Simulation summary

When rhombohedral CdAlSbSe [R3m, rhombohedral] is calculated with DFT (PBEsol), the V/N is 28.5 Å^3/atom.

We ran DFT (PBEsol) on triclinic Ti4Ir3 [P-1, triclinic] and found that its V/N is 14.6 Å^3/atom.

When orthorhombic ordered Rb0.6Li0.4I [Immm, orthorhombic] is calculated with hybrid DFT (HSE06), the V/N is 39.2 Å^3/atom.

When monoclinic Ca2Bi3 [C2/m, monoclinic] is calculated with PET-OMat-S (machine-learned potential), the V/N is 33.1 Å^3/atom.

We ran PET-OMat-S+D3(BJ) (machine-learned potential) on orthorhombic RbKAuAs [Ama2, orthorhombic] and found that its V/N is 30.3 Å^3/atom.

We ran DFT (PBEsol) on orthorhombic Ba3SrAu2O [Immm, orthorhombic] and found that its V/N is 30.7 Å^3/atom.

We ran DFT (PBEsol) on tetragonal ordered PtSe0.5S0.5 [P4_2, tetragonal] and found that its V/N is 18.2 Å^3/atom.

When orthorhombic V3Mo [Cmcm, orthorhombic] is calculated with r²SCAN+D3(BJ)-ATM, the V/N is 13.7 Å^3/atom.

When orthorhombic ordered VZn1.5Hg0.5Ga [Fmmm, orthorhombic] is calculated with DFT (r2SCAN), the V/N is 14.7 Å^3/atom.

When Cs2PdBi2 [Cmcm] is calculated with hybrid DFT (HSE06), the V/N is 42.4 Å^3/atom.

We ran PET-OMAD-S (machine-learned potential) on orthorhombic Nb2VRu6Zn3 [Immm, orthorhombic] and found that its V/N is 13.8 Å^3/atom.

When orthorhombic Cd6S5Se [C222, orthorhombic] is calculated with DFT (PBEsol), the V/N is 25.2 Å^3/atom.

We ran SevenNet-l3i5 (machine-learned potential) on Co5Pd [P-3m1] and found that its V/N is 11.8 Å^3/atom.

We ran DFT (r2SCAN) on monoclinic Cs2Cu2CrTe4 [C2/m, monoclinic] and found that its V/N is 30.6 Å^3/atom.

We ran DFT (r2SCAN) on monoclinic Zn2SnPbAs2Sb2 [C2, monoclinic] and found that its V/N is 29.1 Å^3/atom.

When hexagonal Zr3RhPd2Al3 [P-62m, hexagonal] is calculated with DFT (PBEsol), the V/N is 17.2 Å^3/atom.

When orthorhombic Cu3Ga [Pmmn, orthorhombic] is calculated with PET-OMAD-S (machine-learned potential), the V/N is 12.0 Å^3/atom.

We ran DFT (PBEsol) on orthorhombic PtAu3 [Pmmm, orthorhombic] and found that its V/N is 16.5 Å^3/atom.

When tetragonal LuAlH4F2 [I4/mmm, tetragonal] is calculated with DFT (PBEsol), the V/N is 13.9 Å^3/atom.

We ran r²SCAN+D3(BJ) on monoclinic TaV5C6 [C2/m, monoclinic] and found that its V/N is 9.2 Å^3/atom.

When tetragonal K2NaNbSe4 [I-42m, tetragonal] is calculated with hybrid DFT (HSE06), the V/N is 30.6 Å^3/atom.

We ran DFT (PBEsol) on cubic Mg4Rh8AlSi3 [Pm-3m, cubic] and found that its V/N is 13.2 Å^3/atom.

We ran DFT (r2SCAN) on cubic NaTiIrSn [F-43m, cubic] and found that its V/N is 16.7 Å^3/atom.

When Ag2HgSnS2Se2 [P1] is calculated with optPBE-vdW, the V/N is 27.5 Å^3/atom.